Simulation summary

## MoWRu$_4$Co$_2$ (P$\bar{6}$m2, No. 187), -2% biaxial strain in the (0001) plane
PET-OMat-S (machine-learned potential) results
E$_{strained}$ − E$_{unstrained}$: 15.47 meV atom⁻¹
⟨σ$_∥$⟩ (tension positive): -9.693 GPa

## In$_2$Sb$_2$PAs$_3$ (Pmm2, No. 25), +3.38% shear strain between [010] and [001]
GGA-PBEsol results
E$_{strained}$ − E$_{unstrained}$: 0.803 meV atom⁻¹
shear stress τ: 0.344 GPa